At the HISS level, Si_Sn in tetragonal rutile tin(IV) oxide (spin magnetic moments of 1 and 0 μB in charge states +1 and 0, respectively) shows a mass-weighted displacement ΔQ between the charge states (+1/0) of 3.77 amu^½ Å and a largest displacement of an atom between the charge states (+1/0) of 0.29 Å. According to HSE06, V_Ti in antiferrodistortive strontium titanium trioxide (total spin moment of 0 μB in the 0 charge state and 1 μB in the -1 charge state, with a metastable structure in the 0 charge state) (remark: a lower electronic state was found; one charge is never the lowest (negative U); one charge would lose its carrier to a band; depends on the cell's size; may include a distortion of the host itself) has a mass-weighted displacement ΔQ between the charge states (0/-1) of 4.15 amu^½ Å and a largest displacement of an atom between the charge states (0/-1) of 0.56 Å. According to DD-r²SCAN, interstitial O in monoclinic ZrO2 (P21/c) (net spin 1 μB at charge +1 and 0 μB at charge 0) (remark: one charge is never the lowest (negative U)) has a mass-weighted displacement ΔQ between the charge states (+1/0) of 5.69 amu^½ Å and a largest displacement of an atom between the charge states (+1/0) of 0.86 Å. According to r2SCAN, the P_Si-O_i complex in beta-trisilicon tetranitride (total spin moment of 1 μB in the -2 charge state and 0 μB in the -3 charge state, with a metastable structure in the -3 charge state) (remark: one charge is never the lowest (negative U)) has a mass-weighted displacement ΔQ between the charge states (-2/-3) of 8.49 amu^½ Å and a largest displacement of an atom between the charge states (-2/-3) of 1.18 Å. At the DD-r²SCAN level, Ir_Ga in beta-gallium sesquioxide (#12) (Ga site surrounded by 6 O atoms averaging 2.00 Å away, m_tot(q = +1) = 1 μB, m_tot(q = 0) = 0 μB) shows a mass-weighted displacement ΔQ between the charge states (+1/0) of 1.28 amu^½ Å and a largest displacement of an atom between the charge states (+1/0) of 0.08 Å. At the HISS level, Ge_La in hexagonal lanthanum sesquioxide (#164) (spin magnetic moments of 1 and 0 μB in charge states -2 and -3, respectively) (remark: one charge is never the lowest (negative U); it has rearranged away from the named sites) shows a mass-weighted displacement ΔQ between the charge states (-2/-3) of 3.62 amu^½ Å and a largest displacement of an atom between the charge states (-2/-3) of 0.19 Å. At the DD-r²SCAN level, Cr_Cd in zinc blende cadmium(II) telluride (spin magnetic moments of 4 and 5 μB in charge states 0 and -1, respectively) shows a mass-weighted displacement ΔQ between the charge states (0/-1) of 4.73 amu^½ Å and a largest displacement of an atom between the charge states (0/-1) of 0.13 Å. At the HISS level, Sb on Hf's site in HfZrO4 (Pc) (net spin 0 μB at charge +1 and 1 μB at charge 0) (remark: one charge is never the lowest (negative U)) shows a mass-weighted displacement ΔQ between the charge states (+1/0) of 3.10 amu^½ Å and a largest displacement of an atom between the charge states (+1/0) of 0.38 Å.